{"formula": "O-modified W(110) (1.2 O nm⁻² added to the bare surface)", "case": "recoil ejection of W from the surface, outward normal kick, W site with 10 W-W and 1 W-O bonds to the surface, 1.16 Å down from the uppermost atom, 0.85 nm² surface cell at 0 K", "xc": "r2SCAN molecular dynamics", "remark": "not checked against measurements; the free atom's calculated spin isn't the real one's", "estimated outward kinetic energy of the ejected W atom after a recoil of 11.45 eV [eV]": 0.47, "estimated outward kinetic energy of the ejected W atom after a recoil of 12.84 eV [eV]": 1.10, "estimated outward kinetic energy of the ejected W atom after a recoil of 13.55 eV [eV]": 1.08, "estimated kinetic energy of outward center-of-mass motion of escaped WO for a recoil of 14.72 eV [eV]": 1.98}